Simulation summary

Crystal	Space group	Functional	Cell volume per atom [Å3/atom]
Li2InGaSe4	I-4	GGA-PBEsol	24.4